## MnIn2SnO6 in R3
r²SCAN+U results
rms displacement along one axis at 0 K (Mn): 0.043 Å
rms displacement along one axis at 0 K (In): 0.033 Å
rms displacement along one axis at 0 K (Sn): 0.030 Å
rms displacement along one axis at 0 K (O): 0.054 Å

## hexagonal YNb3S6 in P63/mcm
r2SCAN results
rms displacement along one axis at 0 K (Y): 0.039 Å
rms displacement along one axis at 0 K (Nb): 0.032 Å
rms displacement along one axis at 0 K (S): 0.045 Å

## triclinic Ho2Zn(SO4)2(TeO3)2 in P-1
r2SCAN results
rms displacement along one axis at 0 K (Ho): 0.032 Å
rms displacement along one axis at 0 K (Zn): 0.043 Å
rms displacement along one axis at 0 K (Te): 0.034 Å
rms displacement along one axis at 0 K (S): 0.042 Å
rms displacement along one axis at 0 K (O): 0.061 Å

## NaCu3F7 in C2/c
r2SCAN results
rms displacement along one axis at 0 K (Na): 0.074 Å
rms displacement along one axis at 0 K (Cu): 0.044 Å
rms displacement along one axis at 0 K (F): 0.067 Å